First-principles data

Q: What does ensemble Monte Carlo (on r2SCAN's valleys corrected by HSE06) give for MgIn4P4Te (space group Imm2) (bands: hse06, direction: fastest, kelvin: 300, field: 100, length: 50)?
A: The mean velocity of electrons over their first 50 nm at 100 kV/cm is 4.38 10⁷ cm/s and the electron mobility along the field by Monte Carlo is 2500 cm²/(V s).

Q: What does ensemble Monte Carlo (on r2SCAN's valleys corrected by HSE06) give for MgZnS2 (space group Pna21) (bands: hse06, direction: fastest, kelvin: 300, field: 100, length: 50)?
A: The mean velocity of electrons over their first 50 nm at 100 kV/cm is 1.57 10⁷ cm/s and the electron mobility along the field by Monte Carlo is 330 cm²/(V s).

Task: estimate the ensemble Monte Carlo (on r2SCAN's valleys corrected by HSE06) result for ZnIn2TeS3 (space group P2/m).
Answer: mean velocity of electrons over their first 50 nm at 100 kV/cm 1.23 10⁷ cm/s and drift velocity of electrons at 100 kV/cm 0.90 10⁷ cm/s

Q: What does ensemble Monte Carlo (on r2SCAN's valleys corrected by HSE06) give for MgCdS2 (space group I-42d)?
A: The mean velocity of electrons over their first 50 nm at 100 kV/cm is 1.52 10⁷ cm/s and the drift velocity of electrons at 100 kV/cm is 1.75 10⁷ cm/s.

Q: What does ensemble Monte Carlo (on r2SCAN's valleys corrected by HSE06) give for K4In3GaP4 (space group Pm) (bands: hse06, direction: fastest, kelvin: 300, field: 100, length: 50) (remark: with couplings borrowed from higher states)?
A: The mean velocity of electrons over their first 50 nm at 100 kV/cm is 1.35 10⁷ cm/s and the electron mobility along the field by Monte Carlo is 240 cm²/(V s).

Task: estimate the ensemble Monte Carlo (on r2SCAN's valleys corrected by HSE06) result for CdSiSe2S (space group C2221) (bands: hse06, direction: fastest, kelvin: 300, field: 100, length: 50).
Answer: mean velocity of electrons over their first 50 nm at 100 kV/cm 1.72 10⁷ cm/s and electron mobility along the field by Monte Carlo 270 cm²/(V s)

Task: estimate the ensemble Monte Carlo (on r2SCAN's valleys corrected by HSE06) result for strontium orthostannate (space group Cmce) (remark: with imaginary phonons left out).
Answer: mean velocity of electrons over their first 50 nm at 100 kV/cm 0.59 10⁷ cm/s and drift velocity of electrons at 100 kV/cm 0.61 10⁷ cm/s

Q: What does ensemble Monte Carlo (on r2SCAN's valleys corrected by HSE06) give for MgIn2SnP4 (space group I-42m) (bands: hse06, direction: fastest, kelvin: 300, field: 100, length: 50)?
A: The mean velocity of electrons over their first 50 nm at 100 kV/cm is 3.76 10⁷ cm/s and the electron mobility along the field by Monte Carlo is 2400 cm²/(V s).

Q: What does ensemble Monte Carlo (on r2SCAN's valleys corrected by HSE06) give for MgHg2CdS4 (space group I-42m)?
A: The mean velocity of electrons over their first 50 nm at 100 kV/cm is 2.38 10⁷ cm/s and the drift velocity of electrons at 100 kV/cm is 1.53 10⁷ cm/s.

Q: What does ensemble Monte Carlo (on r2SCAN's valleys corrected by HSE06) give for MgInAlS4 (space group I-4) (bands: hse06, direction: fastest, kelvin: 300, field: 100, length: 50)?
A: The mean velocity of electrons over their first 50 nm at 100 kV/cm is 1.29 10⁷ cm/s and the electron mobility along the field by Monte Carlo is 230 cm²/(V s).

Q: What does ensemble Monte Carlo (on r2SCAN's valleys corrected by HSE06) give for aluminum sulfide (space group R-3c) (remark: with couplings borrowed from higher states)?
A: The mean velocity of electrons over their first 50 nm at 100 kV/cm is 0.90 10⁷ cm/s and the drift velocity of electrons at 100 kV/cm is 0.94 10⁷ cm/s.

Q: What does ensemble Monte Carlo (on r2SCAN's valleys corrected by HSE06) give for Cd2Si3Se6S2 (space group P2) (bands: hse06, direction: fastest, kelvin: 300, field: 100, length: 50)?
A: The mean velocity of electrons over their first 50 nm at 100 kV/cm is 0.97 10⁷ cm/s and the electron mobility along the field by Monte Carlo is 160 cm²/(V s).

Task: estimate the ensemble Monte Carlo (on r2SCAN's valleys corrected by HSE06) result for CuCd2AlTe4 (space group I-42m) (bands: hse06, direction: fastest, kelvin: 300, field: 100, length: 50).
Answer: mean velocity of electrons over their first 50 nm at 100 kV/cm 3.86 10⁷ cm/s and electron mobility along the field by Monte Carlo 1400 cm²/(V s)

Q: What does ensemble Monte Carlo (on r2SCAN's valleys corrected by HSE06) give for Zn4SeS3 (space group P63mc) (bands: hse06, direction: fastest, kelvin: 300, field: 100, length: 50)?
A: The mean velocity of electrons over their first 50 nm at 100 kV/cm is 2.50 10⁷ cm/s and the electron mobility along the field by Monte Carlo is 590 cm²/(V s).

Task: estimate the ensemble Monte Carlo (on r2SCAN's valleys corrected by HSE06, with an input set by hand) result for Ag2MgSnS4 (space group I-42m) (bands: hse06, direction: fastest, kelvin: 300, field: 100, length: 50, deformation: 0.855) (remark: with an input chosen by hand).
Answer: mean velocity of electrons over their first 50 nm at 100 kV/cm 2.07 10⁷ cm/s and electron mobility along the field by Monte Carlo 530 cm²/(V s)

Q: What does ensemble Monte Carlo (on r2SCAN's valleys corrected by HSE06) give for Ag2SiS3 (space group Cmc21) (bands: hse06, direction: fastest, kelvin: 300, field: 100, length: 50)?
A: The mean velocity of electrons over their first 50 nm at 100 kV/cm is 1.99 10⁷ cm/s and the electron mobility along the field by Monte Carlo is 390 cm²/(V s).